r2SCAN and r2SCAN+rVV10 run on AuAsTe (Pca2₁) finished: highest polar longitudinal optical phonon frequency = 224 cm^-1
PBEsol+U run on Rh2O3(II)-type ferric oxide (Pbcn) finished: highest polar longitudinal optical phonon frequency = 611 cm^-1
r2SCAN run on MgAl2TeO6 (C2/c) finished: highest polar longitudinal optical phonon frequency = 964 cm^-1
PBEsol+U run on cobalt aluminate (Fd3̄m) finished: highest polar longitudinal optical phonon frequency = 800 cm^-1
r2SCAN run on BaNbO₂(AsO₄) (P2₁/c) finished: highest polar longitudinal optical phonon frequency = 927 cm^-1
r2SCAN run on strontium dialuminate (C2/c) finished: highest polar longitudinal optical phonon frequency = 1016 cm^-1
r2SCAN run on orthorhombic La₂TiO₅ finished: highest polar longitudinal optical phonon frequency = 849 cm^-1
r2SCAN and HSE06 run on AgCu₅F₁₂ (P1̄) finished: highest polar longitudinal optical phonon frequency = 613 cm^-1
r2SCAN run on InAl₃N₄ (Cm) finished: highest polar longitudinal optical phonon frequency = 851 cm^-1
r2SCAN+U and HSE06 run on GdTi₂O₅ (Pbam) finished: highest polar longitudinal optical phonon frequency = 845 cm^-1
r2SCAN+U and HSE06 run on β1-potassium hexafluorouranate(IV) finished: highest polar longitudinal optical phonon frequency = 446 cm^-1
r2SCAN and r2SCAN+rVV10 run on SrAg2TeSe (P3m1) finished: highest polar longitudinal optical phonon frequency = 178 cm^-1